Computed values

## OH-terminated α-cristobalite SiO2(101) with 4.9 single Si-OH groups per nm², band of the O-H stretch of OH bonded to Hf and Si (one mode per cell) at the reacting site before the step O-Hf(OMe)3* + H2S → O-Hf(OMe)2(SH)* + MeOH (earlier: Hf(OMe)4 monomer binds at O-H and loses OMe as MeOH), computational cell 1.6 nm² in area
r2SCAN+rVV10 results
remark: such values missed their lab check in r2SCAN+rVV10
harmonic wavenumber: 3684 cm-1
anharmonic wavenumber (Morse estimate): 3491 cm-1
harmonic wavenumber with D in place of H: 2681 cm-1